First-principles data

rock-salt lanthanum arsenide(100) (Fm-3m); r2SCAN meta-GGA; work function Φ: 3.8 eV
ScZrNi6(11-20) (P-6m2); r2SCAN meta-GGA; work function Φ: 4.0 eV
NiRhAl2(331) (Fm-3m), no spin; r2SCAN+rVV10; work function Φ: 4.8 eV
NbWB(001) (Fmmm); r2SCAN meta-GGA; work function Φ: 5.0 eV
Tl2NbSe2 (R3m), (0001) surface; r2SCAN+rVV10; work function Φ: 3.5 eV
Pd2Cu3Hg2(010) (Cmmm); r2SCAN meta-GGA; work function Φ: 4.2 eV
La3SbN2(010) (Cmcm); r2SCAN meta-GGA; work function Φ: 3.7 eV
Ti2TaNbC4(10-10) (P6_3mc); r2SCAN meta-GGA; work function Φ: 4.0 eV
Cu3NiO6(021) (Cmmm); r2SCAN meta-GGA; work function Φ: 6.4 eV
NbIn4(310) (Im-3m); r2SCAN meta-GGA; work function Φ: 3.7 eV
PdGaSn(100) (F-43m); r2SCAN meta-GGA; work function Φ: 4.4 eV
Y4GaN3(21-30) (P6_3/mmc); r2SCAN meta-GGA; work function Φ: 2.4 eV
Th4ZrAgIn2 (I4/mcm), (100) surface; r2SCAN meta-GGA; work function Φ: 3.1 eV
Re3Pt4(10-11) (P6_3/m); r2SCAN meta-GGA; work function Φ: 5.0 eV
BaIrO2(221) (Cmcm); r2SCAN meta-GGA; work function Φ: 3.1 eV
rock-salt scandium monoxide(100); r2SCAN meta-GGA; work function Φ: 2.2 eV
Ni4Ge3Si(011) (P2_1/m), no spin; r2SCAN meta-GGA; work function Φ: 4.7 eV
hexagonal rhodium monoboride(10-13); r2SCAN+rVV10; work function Φ: 4.8 eV
In2SbTe(110) (P4/mmm); r2SCAN+rVV10; work function Φ: 4.5 eV
ThNi5 (P6/mmm), (30-31) surface; r2SCAN meta-GGA; work function Φ: 4.0 eV
ScHfGe(001) (I4/mmm); r2SCAN meta-GGA; work function Φ: 3.1 eV
Ta2NbHg(001) (P4/nmm); r2SCAN meta-GGA; work function Φ: 4.4 eV
TaNb(221) (P4_2/mmc); r2SCAN meta-GGA; work function Φ: 3.8 eV
YZrRe2Os2(100) (C2/m); r2SCAN meta-GGA; work function Φ: 3.4 eV